Calculated properties

1. TaW4 (space group I4/m): r²SCAN bulk modulus 296 GPa
2. CaAg2Ge (space group Cm): r²SCAN electrons per atom (filled shells, Ag 4d) 9.8, band centre from the Fermi level (filled shells, Ag 4d) -5.03 eV, electrons per atom (filled shells, Ge 4s) 1.6, band centre from the Fermi level (filled shells, Ge 4s) -8.52 eV, electrons per atom (filled shells, Ge 4p) 3.5, band centre from the Fermi level (filled shells, Ge 4p) -2.79 eV
3. epsilon-diiron carbide (space group P-31m): r²SCAN magnetisation 1.62 T, spin polarisation at Fermi level -71 % [measured: Fe2C (ε): saturation moment per atom = 1.15 μB]
4. NaMgNiAtO6 (space group P312): r²SCAN+U largest spin moment within a sphere 1.70 μB